First-principles data

Ba2Pt6ZnSn (C2/m) was studied in r2SCAN, where its Zn NQCC (absolute value) equals 29.5 MHz, its highest zero-field quadrupole resonance frequency of the Zn nuclei equals 8.78 MHz, its electric field gradient Vzz at Sn equals -20.5 ×10²¹ V/m² and its (Vxx − Vyy)/Vzz at the Sn site equals 0.28.

orthorhombic VCuGaAl (Pmmm) was studied in r2SCAN, where its Cu NQCC (absolute value) equals 23.5 MHz, its highest zero-field quadrupole resonance frequency of the Cu nuclei equals 11.9 MHz, its electric field gradient Vzz at Ga equals 7.07 ×10²¹ V/m², its (Vxx − Vyy)/Vzz at the Ga site equals 0.08, its Ga NQCC (absolute value) equals 29.2 MHz and its highest zero-field quadrupole resonance frequency of the Ga nuclei equals 14.6 MHz.